Calculations on PtNi4Al5 in P4/m (-3% biaxial strain in the (001) plane, other dimensions held) with EAM (force field) (remark: doubtful: it relaxed to a cell whose proportions differ from the given one's by over 8%) yield a total energy per atom referenced to zero strain of 13.69 meV atom⁻¹ and an average in-plane stress (tensile positive) of -5.969 GPa. With r2SCAN meta-GGA, we obtain for CaCuZn2Se4 in I-42m (-1.2% uniaxial strain along [110]) a total energy per atom referenced to zero strain of 0.192 meV atom⁻¹ and a σ_uniaxial (tensile > 0) of -0.252 GPa. Calculations on Ni7PtSn8 in P-3m1 (-2.25% uniaxial strain along [1-100]) with CHGNet 0.3.0 (machine-learned potential) yield a total energy per atom referenced to zero strain of 0.546 meV atom⁻¹ and a σ_uniaxial (tensile > 0) of -0.464 GPa. Calculations on Cu2GeSSe2 in Cmc21 (+1.12% shear strain between [100] and [010]) with PET-MAD-S 1.6 (machine-learned potential) yield a total energy per atom referenced to zero strain of 0.218 meV atom⁻¹ and a stress in shear of 0.308 GPa. Calculations on Nb15V in Cmmm (+2.25% shear strain between [001] and [100]) with DFT (PBEsol) (remark: doubtful) yield a total energy per atom referenced to zero strain of 0.649 meV atom⁻¹. With r2SCAN+rVV10, we obtain for NaBa4Ta3O12 in Im-3m (+4.5% shear strain between [110] and [001]) a total energy per atom referenced to zero strain of 7.696 meV atom⁻¹ and a stress in shear of 3.904 GPa. With HSE12s, we obtain for SrMgAg2In2 in P-3m1 (+1% biaxial strain in the (0001) plane, other dimensions held) (remark: doubtful) a total energy per atom referenced to zero strain of 2.209 meV atom⁻¹. With r2SCAN meta-GGA, we obtain for Pt2Al in Pnma (+2.4% biaxial strain in the (010) plane) (remark: doubtful) a total energy per atom referenced to zero strain of 13.30 meV atom⁻¹. With Stillinger-Weber (force field), we obtain for Cd5S3Te2 in Imm2 (+1.5% biaxial strain in the (010) plane) a total energy per atom referenced to zero strain of 3.884 meV atom⁻¹ and an average in-plane stress (tensile positive) of 1.456 GPa. Calculations on NaLa2TaO6 in P21/c (+2.4% biaxial strain in the (100) plane) with r2SCAN meta-GGA yield a total energy per atom referenced to zero strain of 9.426 meV atom⁻¹ and an average in-plane stress (tensile positive) of 4.612 GPa. Calculations on Ti3Cu4 in I4/mmm (-1.5% uniaxial strain along [110]) with EAM (force field) (remark: doubtful: it relaxed to a cell whose proportions differ from the given one's by over 8%) yield a total energy per atom referenced to zero strain of 0.998 meV atom⁻¹ and a σ_uniaxial (tensile > 0) of -1.460 GPa. With PET-OMat-S (machine-learned potential), we obtain for GeSi4C in Imm2 (+2.4% uniaxial strain along [010]) a total energy per atom referenced to zero strain of 5.611 meV atom⁻¹ and a σ_uniaxial (tensile > 0) of 4.363 GPa. Calculations on HfCo2NiSi5 in P3m1 (+1.6% uniaxial strain along [0001], other dimensions held) with MACE-MPA-0 (machine-learned potential) yield a total energy per atom referenced to zero strain of 2.972 meV atom⁻¹ and a σ_uniaxial (tensile > 0) of 4.068 GPa. Calculations on perovskite cadmium titanate in Pnma (+1.6% uniaxial strain along [001], other dimensions held) with PET-OMAD-S (machine-learned potential) yield a total energy per atom referenced to zero strain of 2.755 meV atom⁻¹ and a σ_uniaxial (tensile > 0) of 5.012 GPa. Calculations on NiPt in P2/m (+2% uniaxial strain along [001]) with MACE-MPA-0 (machine-learned potential) yield a total energy per atom referenced to zero strain of 3.346 meV atom⁻¹ and a σ_uniaxial (tensile > 0) of 3.919 GPa. With PET-MAD-S 1.6 (machine-learned potential), we obtain for L10 AuCu in P4/mmm (-0.8% uniaxial strain along [110]) a total energy per atom referenced to zero strain of 0.195 meV atom⁻¹ and a σ_uniaxial (tensile > 0) of -0.522 GPa.